According to PBE+D3(BJ), a sheet of GaS (R-3m) (3 layers) has a ⟨dNN⟩ of 2.358 Å, a thickness d from the bottommost to the topmost atom of 20.07 Å and a mean interlayer d-spacing of 7.708 Å.
According to PBE, a (100) film of Sn (about 12 Å thick, with Sb for the outermost Sn) has a ⟨dNN⟩ of 2.960 Å, a thickness d from the bottommost to the topmost atom of 8.533 Å and a first-neighbor distance from a substitutional site to the film's host atoms of 2.960 Å.